When orthorhombic SrSiN2 [Pna21, no. 33] is calculated with DFT (r2SCAN), the net spin moment is 0.00 μ_B/atom. When monoclinic SrSe11O23 [Pc, no. 7] is calculated with r2SCAN+rVV10, the net spin moment is 0.00 μ_B/atom. We ran DFT (r2SCAN) on Rb2HgS2 [Ibam] and found that its net spin moment is 0.00 μ_B/atom. We ran DFT (r2SCAN) on NaMn2H3O [I-4m2] and found that its net spin moment is 0.00 μ_B/atom. When trigonal CoNiAlSi2 [P3m1, no. 156] is calculated with DFT (r2SCAN), the net spin moment is 0.00 μ_B/atom. We ran r2SCAN+rVV10 on trigonal LaZnI [P-3m1, no. 164] and found that its net spin moment is 0.00 μ_B/atom. We ran DFT (r2SCAN) on LiGeSbO5 [P-1] and found that its net spin moment is 0.00 μ_B/atom. When tetragonal Ta2NiSi2 [P4/mbm, no. 127] is calculated with DFT (r2SCAN), the net spin moment is 0.00 μ_B/atom. When cubic RbCaAlF6 [F-43m, no. 216] is calculated with r2SCAN+rVV10, the net spin moment is 0.00 μ_B/atom. We ran DFT (r2SCAN) on La2MgCrO6 [P-1] and found that its net spin moment is 0.00 μ_B/atom. We ran r2SCAN+rVV10 on cubic Na2Pb6Te7 [Fm-3m, no. 225] and found that its net spin moment is 0.00 μ_B/atom. We ran DFT-PBE on Cs3AcBr6 [P21/c] and found that its net spin moment is 0.00 μ_B/atom. We ran DFT (r2SCAN) on cubic Yb2AlTaO6 [Fm-3m, no. 225] and found that its net spin moment is 0.00 μ_B/atom. We ran r2SCAN+U+rVV10 on tetragonal K2CrF5 [P4/mmm, no. 123] and found that its net spin moment is 0.00 μ_B/atom. When orthorhombic Ta5Si2B [Ima2, no. 46] is calculated with DFT-PBE, the net spin moment is 0.00 μ_B/atom. We ran DFT (r2SCAN) on hexagonal Y3RhAl5 [P-62m, no. 189] and found that its net spin moment is 0.00 μ_B/atom. We ran DFT (r2SCAN) on ScMnSb [P4/nmm] and found that its net spin moment is 1.07 μ_B/atom. We ran r2SCAN+rVV10 on tetragonal Eu4P2O [I4/mmm, no. 139] and found that its net spin moment is 4.00 μ_B/atom. When KBa2GdS4 [I-42m] is calculated with DFT-PBE, the net spin moment is 0.88 μ_B/atom. When Li5SiN3 [Imm2] is calculated with DFT (r2SCAN), the net spin moment is 0.00 μ_B/atom. We ran DFT (r2SCAN) on hexagonal Zr2Be3Zn [P63/mmc, no. 194] and found that its net spin moment is 0.00 μ_B/atom. We ran DFT (r2SCAN) on monoclinic Sr2CoO4 [P21, no. 4] and found that its net spin moment is 0.00 μ_B/atom. When trigonal KLaHf2S6 [P-31m, no. 162] is calculated with DFT (r2SCAN), the net spin moment is 0.00 μ_B/atom. When cubic TiSBr [F-43m, no. 216] is calculated with rev-vdW-DF2 (remark: the magnetic order is undecided), the net spin moment is 0.00 μ_B/atom. We ran DFT (r2SCAN) on tetragonal Hf2GeSb3 [P-4m2, no. 115] and found that its net spin moment is 0.00 μ_B/atom. When rhombohedral Be4Cr3N7 [R3, no. 146] is calculated with DFT (r2SCAN), the net spin moment is 0.36 μ_B/atom. We ran DFT (r2SCAN) on orthorhombic LuOsB2 [Pnma, no. 62] and found that its net spin moment is 0.00 μ_B/atom. When hexagonal YNiIr4 [P-6m2, no. 187] is calculated with DFT (r2SCAN), the net spin moment is 0.00 μ_B/atom. When orthorhombic CrH(NH2)2 [Cmcm, no. 63] is calculated with r2SCAN+rVV10, the net spin moment is 0.00 μ_B/atom. When tetragonal LaNi2BP2 [I4/mmm, no. 139] is calculated with DFT (r2SCAN), the net spin moment is 0.00 μ_B/atom. When tetragonal NaNbF6 [P42nm, no. 102] is calculated with DFT-PBE, the net spin moment is 0.00 μ_B/atom. When rhombohedral Ce2Pd6Zn11 [R-3m, no. 166] is calculated with DFT-PBE, the net spin moment is 0.10 μ_B/atom.